ordinary-density a-SiO$_2$ constructed with a bond-switching algorithm, one NH3 molecule, at one cell's bottleneck, in a ring of 7 Si and 7 O atoms, centred 1.94 Å from the nearest atom of the undisturbed glass, closest contact H to O 1.79 Å by r2SCAN+rVV10 (remark: not checked against measurements; the glass is a bond-switching model) → barrier to permeation (highest point of the easiest path through the glass, relative to the free gas) 0.27 eV, barrier to diffusion (highest point of the easiest path through the glass, relative to the lowest site) 1.09 eV, zero-point correction to the barrier to permeation 0.17 eV